{"formula": "AlN", "case": "nearest-neighbor Mg_Al–Ca_Al pair, charge 0, spin 1, about Cs symmetry, nucleus: Ca with 4 N at 2.18 to 2.25 Å, part of the defect, 2.22 Å from the atom with the most spin", "xc": "DD-PBE0 on HSE06 geometries", "remark": "the ground state is unsure", "quadrupole coupling eQVzz/h of ⁴³Ca [MHz]": 3.85, "net spin on the atom (in its Voronoi cell) [electrons]": 0.095}
{"formula": "monoclinic Ga2O3", "case": "nearest-neighbor Si_Ga–Ca_Ga pair, charge +1, spin 1/2, on the Ga site with 4 O at a mean 1.84 Å and the Ga site with 6 O at a mean 2.00 Å, about C1 symmetry, nucleus: Ca with 6 O at 2.18 to 2.32 Å, part of the defect, 2.32 Å from the atom with the most spin", "xc": "r2SCAN on HSE06 geometries", "quadrupole coupling eQVzz/h of ⁴³Ca [MHz]": -2.94, "net spin on the atom (in its Voronoi cell) [electrons]": -0.003}
{"formula": "α-Al2O3", "sg": "#167", "case": "nearest-neighbor Cl_O–Ca_Al pair, charge +2, spin 1, about C1 symmetry, nucleus: Ca with 7 O at 2.09 to 2.84 Å and 1 Cl at 2.50 Å, part of the defect, 4.04 Å from the atom with the most spin", "xc": "r2SCAN on HSE06 geometries", "quadrupole coupling eQVzz/h of ⁴³Ca [MHz]": -3.91, "net spin on the atom (in its Voronoi cell) [electrons]": 0.031}